Simulation summary

tetragonal SrScAlSe₄ in P4/nbm by MACE-MPA-0 (machine-learned potential) => bulk elastic modulus 28 GPa
trigonal Ag₂TcF₆ in P-3m1 by PET-MAD-S 1.6 (machine-learned potential) => bulk elastic modulus 60 GPa